Simulation summary

[rev-vdW-DF2//r2SCAN+rVV10] clean GaAs(111)B-2×2, reaction Zn(CH3)2(g) → ZnCH3* + CH3* (dissociative adsorption) at two atoms of one trimer (bare As and bare As), 1.66 nm² cell (remark: r2SCAN+rVV10 missed its lab check on barriers): activation barrier from the adsorbed state = 0.92 eV, ΔETS with reactants at infinite separation as reference = 0.67 eV, reverse activation energy = 1.30 eV, overall energy barrier (largest rise from any state to a later one) = 0.92 eV
[rev-vdW-DF2] CH3 adsorbed on Al/Ni-terminated NiAl(110) precovered with 3.0 (EtCp) per nm², 1.64 nm² cell (remark: this method missed its lab check on clean surfaces): binding energy to the surface (negative if bound) = -1.56 eV
[HSE06 on r2SCAN+rVV10 geometries] (La, Na) co-doped SrZrO3 perovskite (1 La and 1 Na on Sr sites per 8 f.u.), lowest arrangement found, stress-free, space group Pm (remark: not checked against measurements): calculated band gap Eg = 5.45 eV
[r2SCAN-D4/SMD//B3LYP-D4] aqueous cleavage of the Ge-O bond of Ge(GeH3)(OH)2-OGeH3 (a cluster model of germanium's native oxide) by H2O2 (keeping its O-O bond), 3 further explicit waters, etchant at 1 mol/L, associative path (remark: this method missed its lab check; the change with temperature is unreliable): common logarithm of the transition-state theory (TST) rate per bond per second in 1 molar etchant at 80 °C = 2.1
[rev-vdW-DF2] a-SiO2 surface at a coverage of 4.1 OH/nm², band of the O-H stretch of hydrogen-bonded OH bonded to Si (the 2nd highest in wavenumber of 3 such; one mode per cell) at the reacting site before the step O-H* + (O)2Hf(NEtMe)2* → (O)3Hf(NEtMe)* + HNEtMe (earlier: Hf(NEtMe)4 binds at O-H and loses NEtMe as HNEtMe, then the grafted group loses NEtMe as HNEtMe to another O-H), 1.5 nm² cell (remark: not checked against measurements; one small patch, and a learned potential made the glass): IR intensity per cell with the field normal to the surface = 21 km/mol
[r2SCAN+rVV10] BiSbTe3 (P2/m), nitrogen-on-tellurium substitution (NTe), an ordered alloy, on the 2n site with 1 Sb + 2 Bi neighbours at a mean 3.04 Å: nearest-neighbour N–Sb distance, charge state -1 = 2.08 angstrom, off-center displacement of N (charge state -1) = 0.98 angstrom
[DFT-LDA] WSSe homobilayer with atomic sequence Se-W-S-S-W-Se from the bottom, on the sliding pathway from AbA BcB to AbA CaC, under a vertical pressure of 4 GPa, sites lettered from the bottom, anions in capitals (remark: the same calculation in r2SCAN+rVV10 missed its lab check): shear DW width (FK model) = 2.46 nm
[r2SCAN meta-GGA] zinc diffusion along the coincidence-site-lattice interface between iridium (111) and titanium-terminated TiN(111), matched at 16:13 surface cells, rotated by 13.9°, TiN strained by 0.8% and 0.8% (remark: this method missed its lab check; an idealized interface; metastable, as the host can rebuild around the defect): Arrhenius activation energy for diffusion along [-101], including any point-defect formation term = 3.81 eV, Arrhenius activation energy for diffusion along [1-21], including any point-defect formation term = 3.81 eV, activation energy in the easiest direction minus the bulk value = -0.30 eV, minimum Qgb plus segregation energy, relative to lattice diffusion = -0.50 eV
[PBEsol on HSE06 geometries] ordered Hf0.5Zr0.5O2 (Pc), complex of a carbon-on-oxygen substitution and a titanium-on-hafnium substitution (CO–TiHf), polar orthorhombic phase, Hf and Zr in alternate (001) planes, charge -1, spin 1/2, on the O site with 2 Hf and 1 Zr at a mean 2.11 Å, about C1 symmetry, nucleus: C with 1 Ti at 1.90 Å, 1 Hf at 2.25 Å and 1 Zr at 2.27 Å, part of the defect and with the most spin (remark: this charge is never the stable one): ¹³C Fermi contact term a = 31.0 MHz, anisotropic ¹³C HFC A_aniso (A∥ = A_iso + 2A_aniso) = 46.9 MHz, Voronoi spin population of the atom = 0.599 electrons
[r2SCAN+rVV10] isolated Cs atom on substrate-free 1T-PtS2 single layer with a cross-layer S vacancy pair on nearest-neighbour top and bottom sites, where it lands, in a periodic sheet of 46 atoms: highest occupied eigenvalue aligned to the electrostatic vacuum potential on the atom's side = -4.48 eV, E_LUMO vs. vacuum level on the side with the atom = -3.91 eV
[DD-r2SCAN] α-germanium, complex of boron at a substitutional site and a lithium interstitial (B(Ge)–Li(i)), in its lowest form at each charge: Ω_rel at q = 0 = -14.2 Å^3, slope of the defect formation energy versus biaxial strain in the (001) plane (tensile positive) for charge state 0 = 85 meV/%, minimum ∂E_form/∂ε over orientations, uniaxial tension along [110] with lateral relaxation, charge state 0 = 37 meV/%, strain derivative of the defect formation energy for uniaxial stress along [110] (tensile strain positive), charge state 0, maximum over defect orientations = 47 meV/%
[HSE06 hybrid DFT] zinc-blende SiGe (F-43m), Nb on Si's site, an ordered alloy, charge -1, spin 1, about Td symmetry, nucleus: Ge with 3 Si at 2.38 Å and 1 Nb at 2.53 Å, 2.53 Å from the atom with the most spin, mean of 4 alike: Voronoi spin population of the atom = 0.029 electrons, spin-up minus spin-down s occupation in the atom's PAW sphere = -0.009 electrons, l = 1 component of the spin population in the atom's PAW sphere = -0.025 electrons, d-orbital spin population in the atom's PAW sphere = 0.014 electrons
[HSE06 hybrid DFT] α-aluminium oxide (R-3c), beryllium-on-aluminum substitution (BeAl), net spin 2 μB at charge +1 and 1 μB at charge 0 (remark: such values missed their lab check): energy of the effective phonon mode at charge +1, 1D configuration coordinate for the +1/0 transition = 58 meV, Franck–Condon relaxation energy in charge state 0 after a vertical transition from charge state +1 = 1.27 eV, Huang–Rhys factor in charge state 0, starting from the geometry of charge state +1 = 17, energy of the effective phonon mode at charge 0, 1D configuration coordinate for the +1/0 transition = 63 meV, 0 K emission peak width (FWHM) for capture of a CBM electron by the +1 charge state = 0.63 eV
[RPBE on r2SCAN+rVV10 geometries] a shorted capacitor of wurtzite Al0.67Sc0.33N (0001) on Al(111) and under Ru(0001), 8 cation planes thick, ordered alloy with zigzag chains of the rarer cation, fcc Al and hcp Ru strained to fit the film, abrupt single-domain model, polarized toward the top interface (remark: not checked against measurements; an electrode reconstructed): out-of-plane electric field in the film (negative when opposite to the polarization) = 3.9 MV/cm
[RPBE//r2SCAN+rVV10] LiF(100), ligand transfer F* + SiHCl3 → Cl* + SiHFCl2, which hands Cl to a top Li atom (originally bonded to 5 F), 1.18 nm² cell (remark: r2SCAN+rVV10 missed its lab check on barriers; the saddle may be that of another motion): intrinsic activation energy (relative to the adsorbed reactant) = 0.86 eV, saddle-point energy relative to the separated reactants = 1.10 eV, Ea,rev (from the adsorbed products) = 0.91 eV, effective activation energy Ea,eff (largest uphill climb from any state to a later one, desorption included) = 1.10 eV
[DD-PBE0 on r2SCAN geometries] an extra Cs atom in porous organosilicate glass (SiCOH) with two methyl groups to three Si, charge +1, mean over cells (remark: not checked against measurements; the glass is a bond-switching model; a saddle is unconfirmed): migration energy barrier to a distance of 10 Å, referenced to the lowest site = 0.55 eV
[PBEsol on HSE06 geometries] zinc-blende gallium(III) phosphide (F-43m), silicon-on-phosphorus substitution (SiP), charge 0, spin 1/2, about Cs symmetry, nucleus: P with 4 Ga at 2.36 to 2.39 Å, 3.82 Å from the atom with the most spin, mean of 2 alike (remark: probably depends on the cell's size; sensitive to the k-mesh): Voronoi spin population of the atom = 0.039 electrons
[r2SCAN meta-GGA] an O vacancy with added 2 H near the interface of amorphous HfO2 on amorphous InGaZn4O7, 2.7 Å into the amorphous InGaZn4O7 from interface 1 (remark: one site in one model; includes a wider rearrangement of the stack; an unsure charge correction; a lower structure may be missing; the passivant doesn't stay bonded at the defect; not checked against measurements): EB (bound if positive) relative to 2 separate interstitial H atoms at 5.8 Å in a-InGaZn4O7, for EF = E_VBM(a-InGaZn4O7) = 0.96 eV, binding energy relative to 2 separated H interstitials 5.8 Å deep in amorphous InGaZn4O7 (positive for binding), with the Fermi level at the a-InGaZn4O7 CBM = 0.96 eV
[DD-PBE0 on HSE06 geometries] wurtzite AlN (P63mc), Ni on Al's site, charge -1, spin 1, about Cs symmetry, nucleus: Al with 4 N at 1.85 to 1.92 Å, 3.06 Å from the atom with the most spin: ²⁷Al quadrupolar coupling constant = -4.72 MHz, Voronoi spin population of the atom = 0.002 electrons
[r2SCAN meta-GGA] •Si≡O3 defect near the interface of SiO2 on Si-strained Si0.75Ge0.25(001), 3.6 Å into the amorphous SiO2 from interface 2, total charge 0, reaction: Si• + H2S → Si-SH + H (remark: one path at one site in one model; not checked against measurements): EIS relative to neutral DB + H2S(g) = -0.14 eV, ETS − E(DB⁰) − E(H2S, gas) = 0.01 eV, energy of the final state with respect to the neutral dangling bond plus free H2S = -0.07 eV
[transition-state theory on HSE06-D3(BJ)//r2SCAN+rVV10] hydroxylated monoclinic HfO2(-111), with 2.3 terminal OH and 2.3 bridging OH per nm², reaction O-H* + TiI4 → O-TiI3* + HI (first ligand exchange), 1.31 nm² cell (remark: r2SCAN+rVV10 missed its lab check on barriers; a lower path may exist): decimal log of the rate constant in s⁻¹ for passing the barrier from an intermediate at 100 °C = 0.8, decimal log of the rate constant in s⁻¹ for passing the barrier from an intermediate at 200 °C = 3.4, decimal log of the rate constant in s⁻¹ for passing the barrier from an intermediate at 300 °C = 5.1, decimal log of the rate constant in s⁻¹ for passing the barrier from an intermediate at 400 °C = 6.3
[LAK on r2SCAN+rVV10 geometries] 2H-MoTe2 (P63/mmc) substitutionally doped with tantalum to 5.4×10²⁰ cm⁻³ (4.17% of the molybdenum sites), bulk layered crystal, periodic array of neutral dopants, at the undoped r2SCAN+rVV10 lattice, no spin-orbit coupling (remark: the same calculation in HSE06 missed its lab check; the sampled k-points may miss some valleys): hole optical effective mass = 1.33 m_0, intraband plasma frequency = 0.750 eV
[B3LYP-D4/C-PCM] intermediate in the aqueous cleavage of the Si-C bond of SiF3-C6H5 (a cluster model of a low-k film, as made or after a plasma) by water, 3 further explicit waters, in pure water, associative path; at this point: adduct: interatomic distance r(Si-C) for the bond to the departing group = 1.855 angstrom, Si–O distance to the incoming group = 1.915 angstrom, entering group–reaction centre–leaving group bond angle = 93 degrees
[r2SCAN meta-GGA] amorphous InGaO_x (In/Ga = 1/5), O atom (bonded to 1 In and 2 Ga; 2.37 Å from the defect) at interstitial H (charge +1; as a hydroxyl; nearest metals Ga at 2.5 Å, In at 2.6 Å, Ga at 2.6 Å, Ga at 2.7 Å and In at 2.8 Å) (remark: not checked against measurements; a learned potential made the glass; without the cell's charged background, about 0.2 eV higher per unit of positive charge; with the core hole its sign may differ): O 1s BE shift (initial state only) vs. mean O BE of the defect-free film = 0.42 eV, initial-state O 1s core-level binding energy shift relative to the same atom in the defect-free structure = 0.17 eV
[RPBE//rev-vdW-DF2] adlayer of NO on the Al-terminated (10-11) surface of Ni2Al3, 1.21 nm² cell (remark: not checked against measurements; at best metastable in rev-vdW-DF2; lies above a mixture of thinner and denser layers in rev-vdW-DF2): ΔE_ads per adsorbate (mean, 8.3 nm^-2, negative = exothermic) = -2.70 eV
[ωB97M-V/SMD//B3LYP-D4] aqueous cleavage of the Si-P bond of Si(OH)3-PH2 (a cluster model of phosphorus-doped silicon) by F⁻, 3 further explicit waters, etchant at 1 mol/L, associative path (remark: this method missed its lab check): ΔG of the product complex vs. separated reactants (25 °C) = -52.9 kJ/mol
[r2SCAN meta-GGA] Mo (Im-3m), Ru-C pair (Ru on Mo's site and interstitial C), 108-site supercell, 2.11 Å apart, sharing 4 host neighbours, C beside 5 Mo: d_min(C-Mo) = 1.95 angstrom
[r2SCAN ΔSCF on HSE06 geometries] SiO2-on-Si3N4 structure, N atom (bonded to 3 Si at 1.77 to 1.81 Å; 4.6 Å from the defect's centre; 5.2 Å into the amorphous Si3N4 from the other interface) at an N vacancy (charge 0; spin moment 1 μB; 6.2 Å into the amorphous Si3N4 from the interface) in a stack (remark: atoms' shifts narrowly missed their lab check; one small model of the interface; the mean of any spin-split line): ΔEB(N 1s) relative to the same atom in the defect-free system = 0.25 eV
[rev-vdW-DF2] the reaction SiH2Cl2* → SiH2Cl* + Cl* on Ni/Si-terminated NiSi(010) (axes b < a < c) (remark: the saddle is mainly another motion than the bond's breaking): r(Si···Cl) of the scissile bond in the transition structure = 3.12 angstrom, magnitude of the TS imaginary frequency with the slab atoms held fixed = 21 1/cm, net Bader charge of the adsorbate at the transition state = -0.83 e, change in forward activation energy on including zero-point energy = 0.01 eV
[PW6B95-D3(BJ)//ωB97X-D3(BJ)] gas-phase abstraction Rh(EtCp)(cod) + OH → Rh(cyclo[C(CHCH3)CHCHCHCH])(cod) + H2O, cod: 1,5-cyclooctadiene (remark: the same calculation in ωB97M-V missed its lab check on transition metals' reaction enthalpies): ΔrH(298 K) = -125.6 kJ/mol
[RPBE at r2SCAN's lattice] 3C-silicon carbide, complex of a carbon-on-silicon antisite and a hydrogen interstitial (C(Si)–H(i)), 3C polytype, charge 0, C3v symmetry, local vibrational mode: the 2nd highest of 5, a bend or wag of H across its bond to C, 2-fold degenerate (remark: may lie within the host's longitudinal optical band): harm. freq. = 979 1/cm
[PBE0-D3(BJ)//ωB97X-D3(BJ)] the gas-phase ion-pair formation e⁻ + In(OH)(Me-amd)2 → In(Me-amd)2⁺ + OH⁻ + e⁻, Me-amd: N,N'-dimethylacetamidinato (remark: not checked against measurements): thermochemical reaction threshold ΔE(0 K) = 7.01 eV